Within r2SCAN meta-GGA, a substitutional Al impurity at the Ga site in tetragonal In3GaTe4 (space group I-42m) (1 of 4 replaced) is found to have a substitution energy E_sub of -0.4 eV.